Calculated properties

monoclinic Cd2SnSe3S (Cm, no. 8) | HSE | shortest bond length from Cd to its first coordination sphere 2.563 Å | longest Cd bond length in the first coordination shell 2.673 Å
monoclinic Cd4ZnSTeSe3 (C2, no. 5) | r²SCAN | shortest bond length from Cd to its first coordination sphere 2.558 Å | longest Cd bond length in the first coordination shell 2.795 Å
monoclinic CdAl2O4 (P21/m, no. 11) | r²SCAN | shortest bond length from Cd to its first coordination sphere 2.255 Å | longest Cd bond length in the first coordination shell 2.527 Å
CdAsI (P21/m) | rVV10 | shortest bond length from Cd to its first coordination sphere 2.693 Å | longest Cd bond length in the first coordination shell 2.847 Å
monoclinic Cd2Hg3ZnS6 (Cm, no. 8) | r²SCAN | shortest bond length from Cd to its first coordination sphere 2.544 Å | longest Cd bond length in the first coordination shell 2.572 Å